Computed values

compound, system, theory, remark, Bader charge of Re at its equilibrium site [e], volume assigned to rhenium at rest by Bader partitioning of the charge density [Å³], local moment on the Re atom at its resting site [μB], nearest-neighbor distance of Re in the relaxed structure [Å]
single interstitial Re atom in a-Mo2C, "geometry-optimized from the largest cavities, site average", r2SCAN meta-GGA, a learned potential made the glass, 0.02, 15.6, 0, 2.08